BiPb2I [R-3m, rhombohedral] by GGA-PBEsol (remark: without LO-TO splitting) => top optical phonon 84 cm⁻¹
Pd3InSnBi [R3] by MACE-MPA-0 (machine-learned potential) => volume 21.1 Å³ per atom